First-principles data

| compound | space group | method | relative total energy (Pbcm phase taken as zero) [meV/atom] |
|---|---|---|---|
| WO3 | P4/nmm | PBEsol | 6.50 |